DFT results

Compound	Symmetry	Theory	Result
Ce3Al	P21/m	DFT (r2SCAN)	Ce 5d projected DOS at the Fermi level (states/eV per Ce atom) 0.68; Ce 4f projected DOS at the Fermi level (states/eV per Ce atom) 1.48; Al 3p projected DOS at the Fermi level (states/eV per Al atom) 0.24
CaCoGe3	No. 65	DFT (r2SCAN)	electronic DOS at the Fermi energy 0.48 per eV per atom
C18H17NO	No. 2	r²SCAN+rVV10	elastic tensor component C24 -1.7 GPa; elastic tensor component C25 0.8 GPa; elastic tensor component C26 -1.7 GPa; elastic tensor component C34 -0.1 GPa; elastic tensor component C35 -0.9 GPa; elastic tensor component C36 -0.7 GPa
Ca3Zn2Si4	No. 12	DFT (r2SCAN)	volume 20.9 Å3/atom